Calculated properties

We ran HSE06@PBE on AgInSeS (I212121) ((010)-plane biaxial strain: -1%) and found that its calculated smallest direct gap is 1.053 eV.
When BC8 carbon ((110)-plane biaxial strain: +2.4%) is calculated with PBE0@PBE, the calculated smallest direct gap is 4.358 eV. As measured, unstrained C (diamond, Fd-3m) has a smallest direct gap of 7.3 eV (Γ25'v to Γ15c).
We ran PBE0@PBE on ordered WS1.5Se0.5 (Pm) and found that its calculated smallest direct gap is 2.507 eV.
We ran LDA on KAuC2N2 (R-3) and found that its calculated smallest direct gap is 2.418 eV.
When AgCuCl2 (P3m1) is calculated with PBE0+D3(BJ)-ATM, the calculated smallest direct gap is 2.806 eV.
When ordered Hf0.5Zr0.5Se2 (I41/a) is calculated with PBE0@PBE, the calculated smallest direct gap is 2.407 eV.
When PbZnS2 (R3m) (using the PbCdS2 cell parameters) is calculated with HSE06@PBE, the calculated smallest direct gap is 2.421 eV.
We ran HSE06@PBE on Ga4AlAs5 (Imm2) (-0.75% uniaxial strain along [100]) and found that its calculated smallest direct gap is 1.449 eV. In the lab, Al0.2Ga0.8As (alloy, F-43m) shows a band gap of 1.76 eV (film, low temperature, -400 mV bias, photocurrent onset).